Computed values

MoBr3 (11-20) in #193 by r2SCAN+U+rVV10 => E_surf 0.13 J/m^2
BaLaGaO4 (101) in #19 by DFT-r2SCAN => E_surf 1.09 J/m^2
Ti2Pt (103) in #139 by DFT-r2SCAN => E_surf 1.97 J/m^2
Ca2CrNbO6 (10-1) in #14 by r2SCAN+U => E_surf 1.52 J/m^2
Ni2HfSb (10-10) in #194, ISPIN = 1 by DFT-r2SCAN => E_surf 1.75 J/m^2
Mg2AuInS4 (11-1) in #8 by DFT-r2SCAN => E_surf 0.39 J/m^2
BaPd2Bi in Pnma, (100) surface by DFT-r2SCAN => E_surf 0.59 J/m^2
Ag4Zn3 (105) in #139 by DFT-r2SCAN => E_surf 0.98 J/m^2
TlSc4N3 (10-12) in #194 by DFT-r2SCAN => E_surf 1.62 J/m^2
Cu3HfTe4 (111) in #215 by r2SCAN+rVV10 => E_surf 0.64 J/m^2
Bi6OsO12 in P-1, (20-1) surface by DFT-r2SCAN (remark: perhaps lowered by a distortion) => E_surf 0.35 J/m^2
InSn4Bi (10-1) in #12 by DFT-r2SCAN (remark: perhaps lowered by a distortion) => E_surf 0.23 J/m^2
Fe5Co3 in Im-3m, (110) surface by DFT-r2SCAN => E_surf 2.71 J/m^2
β-LiGaO2 (011) by DFT-r2SCAN => E_surf 1.46 J/m^2
Sc12Co6Al in Im-3, (110) surface by DFT-r2SCAN => E_surf 1.54 J/m^2
Cd4Se3S (120) in #31 by r2SCAN+rVV10 => E_surf 0.46 J/m^2